Calculated properties

crystal, symmetry, functional, B0 [GPa]
Fe₃CoPdNi, #99, SevenNet-0 (machine-learned potential), 103
Nb₃MoCo₈, #115, MACE-MPA-0 (machine-learned potential), 227